DFT results

r²SCAN gives RhY6O12 (R-3) a phonon free energy at 50 K of 61 meV atom⁻¹, a phonon free energy at 100 K of 59 meV atom⁻¹, a phonon free energy at 200 K of 50 meV atom⁻¹, a phonon free energy at 298 K of 33 meV atom⁻¹, a phonon free energy at 600 K of -56 meV atom⁻¹ and a phonon free energy at 1000 K of -230 meV atom⁻¹.

r2SCAN+rVV10 gives Cd2As3I (C2/c) a phonon free energy at 50 K of 23 meV atom⁻¹, a phonon free energy at 100 K of 16 meV atom⁻¹, a phonon free energy at 200 K of -11 meV atom⁻¹, a phonon free energy at 298 K of -50 meV atom⁻¹, a phonon free energy at 600 K of -211 meV atom⁻¹ and a phonon free energy at 1000 K of -485 meV atom⁻¹.

r²SCAN predicts that Ba3ZnTa2O9 (P-3m1) has a phonon free energy at 50 K of 55 meV atom⁻¹, a phonon free energy at 100 K of 52 meV atom⁻¹, a phonon free energy at 200 K of 40 meV atom⁻¹, a phonon free energy at 298 K of 19 meV atom⁻¹, a phonon free energy at 600 K of -84 meV atom⁻¹ and a phonon free energy at 1000 K of -277 meV atom⁻¹.

r²SCAN predicts that YKRb2F6 (P21/c) has a phonon free energy at 50 K of 33 meV atom⁻¹, a phonon free energy at 100 K of 27 meV atom⁻¹, a phonon free energy at 200 K of 6 meV atom⁻¹, a phonon free energy at 298 K of -26 meV atom⁻¹, a phonon free energy at 600 K of -167 meV atom⁻¹ and a phonon free energy at 1000 K of -412 meV atom⁻¹.

r2SCAN+U gives Ga5MnLa3O14 (P321) a phonon free energy at 50 K of 65 meV atom⁻¹, a phonon free energy at 100 K of 63 meV atom⁻¹, a phonon free energy at 200 K of 53 meV atom⁻¹, a phonon free energy at 298 K of 35 meV atom⁻¹, a phonon free energy at 600 K of -56 meV atom⁻¹ and a phonon free energy at 1000 K of -232 meV atom⁻¹.

r²SCAN gives ZrHf2N2 (R-3m) a phonon free energy at 50 K of 53 meV atom⁻¹, a phonon free energy at 100 K of 51 meV atom⁻¹, a phonon free energy at 200 K of 39 meV atom⁻¹, a phonon free energy at 298 K of 19 meV atom⁻¹, a phonon free energy at 600 K of -83 meV atom⁻¹ and a phonon free energy at 1000 K of -274 meV atom⁻¹.

r²SCAN gives ReInSr2O6 (P21/c) a phonon free energy at 50 K of 54 meV atom⁻¹, a phonon free energy at 100 K of 52 meV atom⁻¹, a phonon free energy at 200 K of 40 meV atom⁻¹, a phonon free energy at 298 K of 20 meV atom⁻¹, a phonon free energy at 600 K of -82 meV atom⁻¹ and a phonon free energy at 1000 K of -273 meV atom⁻¹.

r²SCAN predicts that CuTaF6 (R-3) has a phonon free energy at 50 K of 46 meV atom⁻¹, a phonon free energy at 100 K of 42 meV atom⁻¹, a phonon free energy at 200 K of 24 meV atom⁻¹, a phonon free energy at 298 K of -4 meV atom⁻¹, a phonon free energy at 600 K of -127 meV atom⁻¹ and a phonon free energy at 1000 K of -348 meV atom⁻¹.

r²SCAN gives HfCoAs (Pnma) a phonon free energy at 50 K of 33 meV atom⁻¹, a phonon free energy at 100 K of 30 meV atom⁻¹, a phonon free energy at 200 K of 14 meV atom⁻¹, a phonon free energy at 298 K of -14 meV atom⁻¹, a phonon free energy at 600 K of -140 meV atom⁻¹ and a phonon free energy at 1000 K of -368 meV atom⁻¹.

r2SCAN+U predicts that Na2FeF5 (C2/c) has a phonon free energy at 50 K of 48 meV atom⁻¹, a phonon free energy at 100 K of 45 meV atom⁻¹, a phonon free energy at 200 K of 32 meV atom⁻¹, a phonon free energy at 298 K of 10 meV atom⁻¹, a phonon free energy at 600 K of -97 meV atom⁻¹ and a phonon free energy at 1000 K of -298 meV atom⁻¹.

r²SCAN predicts that copper zinc tin sulfide (P-42c) has a phonon free energy at 50 K of 36 meV atom⁻¹, a phonon free energy at 100 K of 32 meV atom⁻¹, a phonon free energy at 200 K of 14 meV atom⁻¹, a phonon free energy at 298 K of -14 meV atom⁻¹, a phonon free energy at 600 K of -141 meV atom⁻¹ and a phonon free energy at 1000 K of -370 meV atom⁻¹.

r²SCAN predicts that AuSbO4 (Cc) has a phonon free energy at 50 K of 68 meV atom⁻¹, a phonon free energy at 100 K of 66 meV atom⁻¹, a phonon free energy at 200 K of 57 meV atom⁻¹, a phonon free energy at 298 K of 40 meV atom⁻¹, a phonon free energy at 600 K of -48 meV atom⁻¹ and a phonon free energy at 1000 K of -218 meV atom⁻¹.

r²SCAN predicts that matlockite-type lead bromofluoride has a phonon free energy at 50 K of 20 meV atom⁻¹, a phonon free energy at 100 K of 13 meV atom⁻¹, a phonon free energy at 200 K of -16 meV atom⁻¹, a phonon free energy at 298 K of -57 meV atom⁻¹, a phonon free energy at 600 K of -225 meV atom⁻¹ and a phonon free energy at 1000 K of -507 meV atom⁻¹.

r²SCAN gives ReTeS (F-43m) a phonon free energy at 50 K of 39 meV atom⁻¹, a phonon free energy at 100 K of 36 meV atom⁻¹, a phonon free energy at 200 K of 20 meV atom⁻¹, a phonon free energy at 298 K of -6 meV atom⁻¹, a phonon free energy at 600 K of -126 meV atom⁻¹ and a phonon free energy at 1000 K of -345 meV atom⁻¹.

r²SCAN predicts that AuLaO (P4/nmm) has a phonon free energy at 50 K of 32 meV atom⁻¹, a phonon free energy at 100 K of 25 meV atom⁻¹, a phonon free energy at 200 K of 0.0 meV atom⁻¹, a phonon free energy at 298 K of -36 meV atom⁻¹, a phonon free energy at 600 K of -186 meV atom⁻¹ and a phonon free energy at 1000 K of -445 meV atom⁻¹.

r²SCAN gives AlCuSiSe4 (I-4) a phonon free energy at 50 K of 37 meV atom⁻¹, a phonon free energy at 100 K of 32 meV atom⁻¹, a phonon free energy at 200 K of 14 meV atom⁻¹, a phonon free energy at 298 K of -15 meV atom⁻¹, a phonon free energy at 600 K of -145 meV atom⁻¹ and a phonon free energy at 1000 K of -376 meV atom⁻¹.